Calculated properties

crystal & symmetry & case & functional & remark & result \\
\hline
sodium lutetium sulfide & R-3m, No. 166 & point defect Va(S) & DD-RSH-CAM & further charges may be stable & trap level Et − Ev (2+/+) 2.22 eV; trap depth Ec − Et (2+/+) 1.79 eV; trap level Et − Ev (+/0) 3.01 eV; trap depth Ec − Et (+/0) 1.00 eV \\
Heusler AlCu2Ti & - & (110) surface, AlCu2Ti termination above AlCu2Ti & r²SCAN & - & workfunction 4.63 eV \\